Simulation summary

[DFT-PBE] monoclinic SrGe₂SiS₅ in Cm, #8: avg. NN distance at the Sr site (6 neighbors) = 2.974 Å
[DFT (r2SCAN)] monoclinic ordered SrI₀.₂₅Br₁.₇₅ in Cm, #8: avg. NN distance at the Sr site (6 neighbors) = 3.091 Å